Zr2TiNi (P4/mmm) | SOGGA | electronic DOS in a window of about ±0.2 eV centered on the Fermi energy: 0.993 states/eV per atom | Fermi velocity averaged over the Fermi surface: 2.836 10⁵ m/s
Ru2PtAl3 (Cmmm), at 3 GPa | HSE06 | electronic DOS in a window of about ±0.2 eV centered on the Fermi energy: 0.152 states/eV per atom
SrAg2InGe (Imm2) | HISS | electronic DOS in a window of about ±0.2 eV centered on the Fermi energy: 0.324 states/eV per atom
ordered In0.5Al0.5BP2 (Pm) | PBEsol | electronic DOS in a window of about ±0.2 eV centered on the Fermi energy: 0.051 states/eV per atom | polycrystalline shear modulus in the Voigt-Reuss-Hill approximation: 56.96 GPa | Hill Young's modulus E_H: 142.6 GPa | ν_H: 0.252 | estimated Vickers hardness (empirical correlation): 8.601 GPa | longitudinal acoustic velocity (polycrystalline average): 6.952 km/s
ordered ScGa0.5Al0.5 (Pmma) | LDA | electronic DOS in a window of about ±0.2 eV centered on the Fermi energy: 0.456 states/eV per atom
Ni2Si (P-62m) | HSE06 | electronic DOS in a window of about ±0.2 eV centered on the Fermi energy: 0.201 states/eV per atom
ordered Hf0.5Zr0.5TaGe (I4mm) | WC | electronic DOS in a window of about ±0.2 eV centered on the Fermi energy: 0.464 states/eV per atom
NbRh3 (Pm-3m), -3% biaxial strain in the (111) plane, other dimensions held | MS0 | electronic DOS in a window of about ±0.2 eV centered on the Fermi energy: 0.396 states/eV per atom | Fermi velocity averaged over the Fermi surface: 6.339 10⁵ m/s | strain energy E_s: 64.86 meV/atom | average in-plane stress (σ_xx + σ_yy)/2 (tensile > 0): -25.72 GPa
TiNbMoSi (P4mm), on the lattice of TiNbMoGa | PBEsol | electronic DOS in a window of about ±0.2 eV centered on the Fermi energy: 0.736 states/eV per atom | Fermi velocity averaged over the Fermi surface: 3.202 10⁵ m/s | intraband plasma frequency ω_p (isotropic average): 4.096 eV | ab-plane unscreened plasma frequency: 4.302 eV | intraband plasma frequency ω_p (E ∥ c): 3.650 eV | orientation-averaged ρλ product: 11.09 10⁻¹⁶ Ω m²
cubic Laves phase YNi2, on the lattice of CmNi2 | PBEsol | electronic DOS in a window of about ±0.2 eV centered on the Fermi energy: 0.518 states/eV per atom | largest local magnetic moment (spin contribution): 0.000 μB
Nb2TiMo (F-43m) | LDA | electronic DOS in a window of about ±0.2 eV centered on the Fermi energy: 1.419 states/eV per atom | Fermi velocity averaged over the Fermi surface: 4.635 10⁵ m/s
TaRuPtNi (Pmmm) | BEEF-vdW | electronic DOS in a window of about ±0.2 eV centered on the Fermi energy: 0.822 states/eV per atom | Fermi velocity averaged over the Fermi surface: 2.677 10⁵ m/s
TaNb2RuN4 (P3m1) | N12 | electronic DOS in a window of about ±0.2 eV centered on the Fermi energy: 0.500 states/eV per atom
AuIn2Ag2Sb (R-3m) | HSE06 | electronic DOS in a window of about ±0.2 eV centered on the Fermi energy: 0.274 states/eV per atom
Sc3Zr (Pmm2) | optB88-vdW | electronic DOS in a window of about ±0.2 eV centered on the Fermi energy: 1.736 states/eV per atom | Fermi velocity averaged over the Fermi surface: 1.774 10⁵ m/s
TiAu2 (I4/mmm), +2.4% uniaxial strain along [100] | PBEsol | electronic DOS in a window of about ±0.2 eV centered on the Fermi energy: 0.585 states/eV per atom | Fermi velocity averaged over the Fermi surface: 2.154 10⁵ m/s | spin polarization P close to the Fermi level: 26.09 % | largest local magnetic moment (spin contribution): 0.250 μB | strain energy E_s: -0.738 meV/atom | σ_uniaxial (tensile > 0): -0.357 GPa
Ir2PdMg3 (Cmmm) | HSE06 | electronic DOS in a window of about ±0.2 eV centered on the Fermi energy: 0.289 states/eV per atom | polycrystalline shear modulus in the Voigt-Reuss-Hill approximation: 72.86 GPa | Hill Young's modulus E_H: 186.0 GPa | ν_H: 0.276 | longitudinal acoustic velocity (polycrystalline average): 4.749 km/s | polycrystalline shear wave velocity: 2.641 km/s
WMo2Mn (F-43m) | vdW-DF3-opt2 | electronic DOS in a window of about ±0.2 eV centered on the Fermi energy: 0.987 states/eV per atom | Fermi velocity averaged over the Fermi surface: 3.187 10⁵ m/s | polycrystalline shear modulus in the Voigt-Reuss-Hill approximation: 117.9 GPa | Hill Young's modulus E_H: 310.2 GPa | elastic modulus C11: 452.3 GPa | elastic modulus C12: 195.3 GPa
MgMnNi4Au2N2 (I4/mmm) | LDA (remark: not the ground state) | electronic DOS in a window of about ±0.2 eV centered on the Fermi energy: 0.594 states/eV per atom | spin polarization P close to the Fermi level: -6.66 % | largest local magnetic moment (spin contribution): 3.132 μB
SrCu2Cd (R-3m) | PBEsol | electronic DOS in a window of about ±0.2 eV centered on the Fermi energy: 0.419 states/eV per atom | Fermi velocity averaged over the Fermi surface: 7.693 10⁵ m/s | polycrystalline shear modulus in the Voigt-Reuss-Hill approximation: 20.11 GPa | Hill Young's modulus E_H: 53.26 GPa | elastic modulus C11: 110.7 GPa | elastic modulus C12: 67.66 GPa
CuAsSe (P-3m1) | optPBE-vdW | electronic DOS in a window of about ±0.2 eV centered on the Fermi energy: 0.319 states/eV per atom
ZrWPtS6 (P3m1) | rVV10 | electronic DOS in a window of about ±0.2 eV centered on the Fermi energy: 0.227 states/eV per atom | polycrystalline shear modulus in the Voigt-Reuss-Hill approximation: 30.15 GPa | Hill Young's modulus E_H: 74.38 GPa | elastic modulus C11: 150.2 GPa | elastic modulus C12: 36.26 GPa | elastic modulus C13: 18.37 GPa
ordered Sc2TiMg0.5Zn0.5N (I4/mmm) | HSE06 | electronic DOS in a window of about ±0.2 eV centered on the Fermi energy: 0.368 states/eV per atom
NaCu2 (Fd-3m) | optB88-vdW | electronic DOS in a window of about ±0.2 eV centered on the Fermi energy: 0.285 states/eV per atom